Compound & Space group & System & Functional & Remark & Result & experimental value \\
\hline
InGaAl3N5 & R3m & - & HISS & - & computed E$_{g}$^dir 2.994 eV & - \\
tetragonal LaTaN$_{2}$Se & P4mm & - & PBEsol & - & stiffness matrix element C13 75.88 GPa; stiffness matrix element C33 129.2 GPa; stiffness matrix element C44 23.78 GPa; ν (Hill average) 0.325; isotropic aggregate V$_{P}$ 4.758 km s⁻¹; transverse wave speed c$_{T}$ in a polycrystalline solid 2.423 km s⁻¹ & - \\
trigonal LiNbO$_{3}$ & - & (0001) in-plane biaxial strain of -1% & r2SCAN & - & computed E$_{g}$^dir 4.094 eV & unstrained LiNbO3 (R3c): smallest direct gap 4.0 eV (single crystal, 298 K, direct transition) \\
hexagonal WV$_{3}$S$_{8}$ & P-6m2 & - & HLE17 & - & electronic DOS in a window of about ±0.4 eV centered on the Fermi energy 0.139 states/eV per atom; spin polarization ratio near the Fermi energy 74.14 %; largest local magnetic moment (spin contribution) 1.417 μB & - \\
orthorhombic Cu$_{2}$ZnSiS$_{2}$Se$_{2}$ & Fmm2 & -3% biaxial strain in (001), no Poisson relaxation & PBEsol & without LO-TO splitting & highest Γ-point phonon frequency 491 1/cm & - \\
rhombohedral LaAu$_{2}$Al & R-3m & - & PBEsol & - & incompressibility 93 GPa & - \\
trigonal ZnNiSb$_{2}$ & P-3m1 & - & vdW-DF-C09 & - & computed band-gap energy 0.0 eV & - \\
monoclinic Ca$_{2}$Mg$_{2}$SiGe$_{5}$ & Pm & - & r2SCAN+D3(BJ) & - & volume 23 Å3/atom & - \\
tetragonal TiNb$_{2}$Ru$_{3}$ & P4/mmm & - & BEEF-vdW & - & electronic DOS in a window of about ±0.2 eV centered on the Fermi energy 1.025 states/eV per atom & - \\
cubic In$_{2}$MnZnF$_{6}$ & Fm-3m & - & HSE06 & - & largest local magnetic moment (spin contribution) 4.483 μB & - \\
Ba2Ag2Al & Immm & on the lattice of Sr2Ag2Al & PET-OMAD-S (machine-learned potential) & - & frequency of the lowest Γ-point optical mode (negative values denote imaginary frequencies) 66.21 1/cm & - \\
cubic Rb$_{2}$PoCl$_{6}$ & Fm-3m & - & r2SCAN & - & frequency of the lowest Γ-point optical mode (negative values denote imaginary frequencies) -26.42 1/cm; average high-frequency dielectric constant 3.043; polarization-averaged long-wavelength refractive index 1.744; optical birefringence (extraordinary minus ordinary) 0.000 & - \\
trigonal GeVAsO$_{6}$ & P312 & - & PET-OMat-S (machine-learned potential) & doubtful: the cell is unstable against strain in DFT & VRH shear modulus G 42.98 GPa; Hill-averaged Young's modulus 113.3 GPa; stiffness matrix element C11 238.8 GPa; stiffness matrix element C12 135.4 GPa; stiffness matrix element C13 53.68 GPa; stiffness matrix element C33 102.6 GPa & - \\
MgLuCu3Ag & R3m & - & PBEsol & - & incompressibility 107 GPa & - \\
tetragonal Ag$_{2}$CuAl$_{4}$ & P4/mmm & - & PET-MAD-S 1.6 (machine-learned potential) & - & stiffness matrix element C44 48.82 GPa; ν (Hill average) 0.366; isotropic aggregate V$_{P}$ 4.947 km s⁻¹; transverse wave speed c$_{T}$ in a polycrystalline solid 2.272 km s⁻¹; Debye temperature from elastic wave velocities 300.6 K & - \\
rhombohedral AlGeSb & R-3m & - & HSE06 & - & volume 28 Å3/atom & - \\
rhombohedral Sn$_{7}$Si & R3m & - & r2SCAN & without LO-TO splitting & highest Γ-point phonon frequency 324 1/cm & - \\
VPtAl2 & P4/mmm & - & r2SCAN-L & - & volume 14 Å3/atom & - \\
cubic BaSrSn & F-43m & - & LC-ωPBE & - & volume 46 Å3/atom & - \\
rhombohedral Ta$_{4}$Mo$_{3}$ & R-3m & - & r2SCAN & - & electronic DOS in a window of about ±0.2 eV centered on the Fermi energy 0.715 states/eV per atom & - \\
triclinic Ba$_{4}$Si$_{2}$SeS$_{7}$ & P1 & - & GAM & - & formation energy from the elements -1.5 eV atom⁻¹ & - \\
hexagonal GaBNAs & P-6m2 & (0001) in-plane biaxial strain of -1% & evGW@r2SCAN & - & computed band-gap energy 0.4 eV & - \\
tetragonal PdAuIn$_{2}$ & P4/mmm & at 10 GPa & vdW-DF3-opt2 & - & volume 17 Å3/atom & - \\
tetragonal RuZnGa$_{2}$ & P4/mmm & - & PBEsol & - & electronic DOS in a window of about ±0.2 eV centered on the Fermi energy 0.511 states/eV per atom; Fermi-surface average of v$_{F}$ 4.823 10⁵ m/s; stiffness matrix element C11 187.2 GPa; stiffness matrix element C12 107.4 GPa; stiffness matrix element C13 160.0 GPa; stiffness matrix element C33 152.0 GPa & - \\